{"formula": "one Mn adatom on strained Ru(0001) (εxx = εyy = +3%)", "xc": "transition-state theory on RPBE with r2SCAN+rVV10's prefactor", "remark": "not checked against measurements", "jump rate per path along the easiest diffusion direction at 25 °C [s⁻¹]": 1.4e+09, "jump rate per path along the easiest diffusion direction at 100 °C [s⁻¹]": 6.2e+09, "jump rate per path along the easiest diffusion direction at 250 °C [s⁻¹]": 3.4e+10, "jump rate per path along the easiest diffusion direction at 400 °C [s⁻¹]": 8.9e+10}